{"formula": "zinc-blende ZnS", "sg": "F-43m", "case": "Al-for-Zn substitution next to a H interstitial defect (Al_Zn–Hᵢ), charge 0, atom: S with 1 Al at 2.32 Å and 3 Zn at 2.34 to 2.37 Å, 2.3 Å from the defect", "xc": "DFT-r2SCAN", "net Bader charge on S in the ground state [e]": -1.14, "change in S Bader charge relative to the perfect crystal [e]": -0.20}